DFT results

When a neutral P vacancy (V(P)) in Ba2HgPSb [P-1] (30-atom cell, μi = μi(pure element)) is calculated with r2SCAN meta-GGA, the defect formation enthalpy ΔHf is 1.8 eV.
When a neutral B interstitial (B(i)) in Ge2Ni2PdW [P4mm] (24-atom cell, μi = μi(pure element)) is calculated with PET-OMat-S (machine-learned potential), the defect formation enthalpy ΔHf is 0.9 eV.
When a neutral Te-on-Zn antisite (site 4 of 6) in Zn6S4SeTe [Cm] (36-atom cell, from the pure elements) is calculated with r2SCAN meta-GGA, the defect formation enthalpy ΔHf is 4.3 eV.
We ran DFT (PBEsol) on a neutral La vacancy (V(La)) in AgCaLaSi3 [Fmmm] (24-atom cell, μi = μi(pure element)) and found that its defect formation enthalpy ΔHf is 4.1 eV.